Computed values

With PBE, we obtain for the (112̄0) trigonal InGaAl₂P₄ surface (space group P3m1, No. 156) (9.8-Å-thick slab) (remark: doubtful: it includes the strain energy of another functional's geometry) a surface energy of 0.67 J/m2. Calculations on cubic RuGe (space group Pm3̄m, No. 221) with PBEsol yield a volume of 13.5 Å³/atom. Calculations on As substituting for Se (site 2 of 4) in RbKSe3 (space group P1) (1 in 18) with PBEsol yield a substitution energy of 1.69 eV. With r²SCAN, we obtain for a neutral missing Sb atom (site 2 of 7) in monoclinic Zr₄GeSb₇ (space group Pm, No. 6) (24-atom supercell, elemental reference states) a formation energy of 2.42 eV. With revPBE, we obtain for the (112̄0) CuPt-type GaAs₀.₅Sb₀.₅ surface (4.2-Å-thick slab) an electron affinity of 3.46 eV. With r²SCAN, we obtain for a neutral missing B atom (site 1 of 2) in trigonal GaBSb₂ (space group P3m1, No. 156) (32-atom host supercell) a density of states within about 0.4 eV of the Fermi level of 0.129 states/eV per atom. With HSE06@PBE, we obtain for the (010) surface of AlBN2 (space group Cm) (5.3 Å film) a calculated smallest direct gap of 3.346 eV. With mBJ, we obtain for orthorhombic BaSrZrTiO₆ (space group Pmmm, No. 47) (remark: doubtful) a hole mass (harmonic mean over directions) of 1.671 m_e. With PBE, we obtain for monoclinic ordered CuBr₀.₅Cl₀.₅ (space group Cm, No. 8) a calculated band gap of 0.52 eV. With PBE, we obtain for a N substitutional on S (site 3 of 5) in trigonal CdHg₅S₅Se (space group P3m1, No. 156) (1 out of 15) (remark: doubtful: it includes the strain energy of another functional's geometry) a substitution energy of 3.39 eV. Calculations on rhombohedral ordered Al₀.₅In₀.₅ (space group R3̄m, No. 166) with PBE yield a lattice constant a of 3.179 Å and a lattice constant c of 15.00 Å. With r²SCAN+D3(BJ), we obtain for a sheet of beta-GaSe (space group P6₃/mmc, No. 194) (1-layer) an ionization energy of 6.09 eV. When GaSe (phase not stated) is measured, the ionisation energy is 5.4 eV. With PBEsol, we obtain for the (001) monoclinic Al₂Cu surface (space group P2/m, No. 10) (19.6-Å-thick slab) a mean distance to the nearest neighbour of 2.610 Å, a distance between the film's outermost nuclei of 17.81 Å and a shortest distance between two atoms of 2.580 Å. With PET-OMat-S (machine-learned potential), we obtain for the (010) orthorhombic MgFeF₄ surface (space group Cmmm, No. 65) (10.2-Å-thick slab) a surface energy of 0.63 J/m2. Calculations on the (001) Pd surface (5.8-Å-thick slab) with PBEsol yield a work function of 5.25 eV. As measured, Pd (Fm-3m) has a work function of 4.99 eV (Richardson value, thermionic emission). Calculations on a sheet of monoclinic YCl₃ (space group C2/m, No. 12) (1-layer) with HSE06@PBE yield an ionization energy of 9.36 eV. With PBEsol, we obtain for the (100) surface of YPtGa3 (space group I-4m2) (4.1 Å film) a work function of 4.19 eV. Calculations on a sheet of Ga₆TeS₂Se₃ with PBE (remark: doubtful) yield an electron affinity of 3.84 eV. With PET-MAD-S 1.6 (machine-learned potential), we obtain for rhombohedral Mg₂HgZnTe₄ (space group R3m, No. 160) a bulk modulus of 38 GPa. With PBE, we obtain for VPtSi (space group F-43m) a density of states within about 0.2 eV of the Fermi level of 0.716 states/eV per atom, a spin polarisation near the Fermi level of 98.91 % and a largest spin moment on one atom of 1.190 μB. Calculations on Zn4S3Te (space group Amm2) with optB88-vdW yield a formation energy of -0.71 eV/atom. With r²SCAN, we obtain for hexagonal CrNbC₂ (space group P6̄m2, No. 187) a density of states within about 0.2 eV of the Fermi level of 0.567 states/eV per atom and a mean Fermi velocity of 3.108 10⁵ m/s. Calculations on the (010) monoclinic In₂Ga₂P₃Bi surface (space group Cm, No. 8) (10.2-Å-thick slab) with LDA (remark: doubtful: it includes the strain energy of another functional's geometry) yield a surface energy of 0.58 J/m2. Calculations on the (110) surface of chalcopyrite CuInS2 (space group I-42d) (3.9 Å film) with r²SCAN yield an ionization energy of 5.57 eV. In experiments on CuInS2 (I-42d), the ionisation energy is 5.05 eV. With LDA, we obtain for a (101) film of Th₂Ag (thickness ≈ 9 Å, Hg substituted for the outermost Ag) a density of states within about 0.2 eV of the Fermi level of 1.392 states/eV per atom. With LDA, we obtain for orthorhombic Y₂TaNbO₈ (space group Immm, No. 71) (remark: doubtful: it includes the strain energy of another functional's geometry) a formation energy of -3.46 eV/atom. Calculations on the (112̄0) rhombohedral ordered Cd₀.₅Zn₀.₅Te surface (space group R3m, No. 160) (9.0-Å-thick slab) with PW91 (remark: doubtful: it includes the strain energy of another functional's geometry) yield a surface energy of 0.19 J/m2. Calculations on a C substitutional on N in trigonal Ga₂NP (space group P3m1, No. 156) (1 out of 9) with PET-OMat-S (machine-learned potential) yield a substitution energy of 1.62 eV. Calculations on the (100) surface of HfZrSi2 (space group Pmn21) (5.6 Å film) with PBE (remark: doubtful: it includes the strain energy of another functional's geometry) yield a surface energy of 1.80 J/m2. With PBE0@PBE, we obtain for the (001) anosovite-type Ta₃N₅ surface (5.2-Å-thick slab) a calculated band gap of 2.52 eV. With PBEsol+D3, we obtain for tetragonal LiO₄I (space group I4₁/a, No. 88) (remark: doubtful: it relaxed to a cell whose proportions differ from the given one's by over 8%) an elastic constant C13 of 26.81 GPa, an elastic constant C33 of 56.91 GPa, an elastic constant C44 of 6.66 GPa and a Poisson's ratio (Hill average) of 0.386. Calculations on a sheet of SnO (space group Pmn21) (2 layers) with HSE06 yield an electron affinity of 2.86 eV. When SnO (P4/nmm) is measured, the electron affinity is 3.8 eV (printed film about 4 nm thick, UPS).